Computed values

Compound	Case	Theory	Remark	Result
amorphous HfO₂ with 6.7 OH per 100 Å², then with 5.0 OH per 100 Å² replaced by F	recoil ejection of HfF from the surface, one trajectory at 0 K in a 1.19 nm² cell, HfF recoiling as a unit along the outward normal with 17.33 eV, having 3 Hf-O and 2 Hf-F bonds to the surface and its Hf 1.91 Å under the highest atom	r²SCAN molecular dynamics	a learned potential made the glass	HfF₂O(OH) desorption angle, measured from the normal as it comes clear 17 °; translational kinetic energy of HfF₂O(OH) parallel to the surface at the moment of escape 0.14 eV; rovibrational kinetic energy of HfF₂O(OH) as it clears the surface 1.37 eV; slab kinetic energy at the moment of HfF₂O(OH) escape 1.76 eV; largest substrate-atom displacement u_max at the instant the emitted HfF₂O(OH) gets clear 1.24 Å
initially bare Al(111), then modified (added H: 10.9 per nm²)	recoil ejection of AlH from the surface, kick along the outward normal to the group AlH as a whole, which has 3 Al-Al and 3 Al-H bonds to the surface and whose Al lies 1.58 Å below the highest atom, 0.83 nm² cell at 0 K, one trajectory after a recoil of 4.123 eV	r²SCAN molecular dynamics	the fragment may still share charge with the slab where its flight was stopped	AlH₄ desorption angle, measured from the normal as it comes clear 2 °; translational kinetic energy of AlH₄ parallel to the surface at the moment of escape 0.00 eV; rovibrational kinetic energy of AlH₄ as it clears the surface 0.23 eV; slab kinetic energy at the moment of AlH₄ escape 0.14 eV; largest substrate-atom displacement u_max at the instant the emitted AlH₄ gets clear 0.37 Å
initially bare W(110), then modified (added H: 10.6 per nm²)	recoil ejection of WH from the surface, kick along the outward normal to the group WH as a whole with ligands that it shared with its neighbours, which has 10 W-W, 2 W-H and 2 H-W bonds to the surface and whose W lies 1.06 Å below the highest atom, 0.85 nm² cell at 0 K, one trajectory after a recoil of 11.46 eV	r²SCAN molecular dynamics	-	θ_exit (from the surface normal, as the W comes clear) 28 °; surface-parallel component of the W kinetic energy at escape 0.16 eV; slab kinetic energy at the moment of W escape 0.69 eV; largest slab-atom displacement at the moment the ejected W comes clear 0.37 Å